* Mg₂MnF₆ (P3̄1m), temperature: 300: r2SCAN+U relative weight of four-phonon processes in the scattering of heat-conducting phonons at room temperature (r2SCAN+U Boltzmann transport) 6.6 %, thermal-conductivity-weighted median phonon mean free path Λ50 at room temperature (Boltzmann transport, r2SCAN with Hubbard U) 21.8 nm